DFT (PBEsol) gives a neutral Rh vacancy (site 3 of 4) in Ti2Rh9Zn [P4/mmm] (48-atom cell, from the pure elements) a formation energy of 2.44 eV.